Simulation summary

Sc$_3$Rh$_2$Si$_3$ (Cmcm) / DFT (r2SCAN) / net moment: 0.00 μB/atom
Sr$_2$CuIn$_3$ (Cm) / DFT (r2SCAN) / net moment: 0.00 μB/atom